Computed values

At the transition-state theory on ωB97M-V//r²SCAN+rVV10 level, (1-ethyl-1,4-cyclohexadiene)(ethylbenzene)ruthenium adsorbed on a full inhibitor layer of (dimethylamino)trimethylsilane (bound by SiMe3(NMe2) + H* → SiC3H9* + C2H7N; 0.7 per nm²) on methylated amorphous SiO2 with 2.8 × 10¹⁴ Si-CH3/cm² and 1.4 × 10¹⁴ OH/cm² (SiOCH model) (1.45 nm² periodic slab, gas held at 10 Pa) (remark: not checked against measurements; crowded by its periodic images; one patch of a glass that a learned potential made; the slab may have a lower form; with estimated vibrations) shows a log10 of the equilibrium fractional coverage by the intact molecule, ignoring reactions (250 °C) of -7.4.